Simulation summary

formula; space group; method; result
PtF3 (platinum trifluoride); P321, trigonal; DFT-PBEsol; "mass density 6.662 g/cc; average nearest-neighbor distance 2.017 Å; unit cell dimension a 5.479 Å; lattice constant c 7.249 Å; average distance between Pt and its 6 nearest neighbours 2.038 Å"
Mg3TiCoRh3; I212121, orthorhombic; DFT-r2SCAN; "mass density 7.121 g/cc; average nearest-neighbor distance 2.613 Å; unit cell dimension a 6.093 Å; unit-cell parameter b 6.095 Å; lattice constant c 12.27 Å; average distance between Rh and its 14 nearest neighbours 2.823 Å"
Pd3Au3InSb; Pm, monoclinic; DFT-PBEsol; "mass density 14.00 g/cc; average nearest-neighbor distance 2.797 Å; unit cell dimension a 5.685 Å; unit-cell parameter b 4.751 Å; lattice constant c 5.700 Å; conventional unit-cell parameter β 117.9 deg"
Pt2TeSCl4; P1, triclinic; r2SCAN+rVV10; "mass density 6.032 g/cc; average nearest-neighbor distance 2.305 Å; unit cell dimension a 3.995 Å; unit-cell parameter b 6.677 Å; average distance between Te and its 4 nearest neighbours 2.619 Å; average distance between S and its 4 nearest neighbours 2.448 Å"
RbLiSnBr3Cl3; P1, triclinic; DFT-HSE06; "mass density 3.098 g/cc; average nearest-neighbor distance 2.611 Å; unit cell dimension a 6.751 Å; unit-cell parameter b 6.749 Å; lattice constant c 7.508 Å; average distance between Cl and its 2 nearest neighbours 2.514 Å"
Cr2Co5Ir; I4/mmm, tetragonal; DFT-r2SCAN; "mass density 10.44 g/cc; average nearest-neighbor distance 2.499 Å; unit cell dimension a 4.998 Å; lattice constant c 7.527 Å; average distance between Ir and its 12 nearest neighbours 2.554 Å; average distance between Co and its 12 nearest neighbours 2.554 Å"
ZrTi2Co6P6; Fmmm, orthorhombic; DFT-r2SCAN; "mass density 6.602 g/cc; average nearest-neighbor distance 2.294 Å; unit cell dimension a 5.158 Å; unit-cell parameter b 9.165 Å; lattice constant c 15.46 Å; average distance between Zr and its 16 nearest neighbours 2.875 Å"
Ca2Au3InAl2Ga2; I212121; DFT-r2SCAN; "mass density 7.839 g/cc; average nearest-neighbor distance 2.700 Å; unit cell dimension a 6.110 Å; unit-cell parameter b 6.112 Å; lattice constant c 22.22 Å; average distance between Ga and its 4 nearest neighbours 2.632 Å"